DFT results

Within hybrid DFT (HSE06), Si_Hf in 1T-hafnium disulfide (remark: this charge state isn't settled) is found to have a nearest-neighbor Si-S distance (charge state +2) of 2.13 Å, a Δr(Si) from the lattice site, q = +2 of 0.71 Å, a nearest-neighbor Si-S distance (charge state 0) of 2.33 Å, a Δr(Si) from the lattice site, q = 0 of 0.00 Å, a nearest-neighbor Si-S distance (charge state -1) of 2.36 Å and a Δr(Si) from the lattice site, q = -1 of 0.01 Å.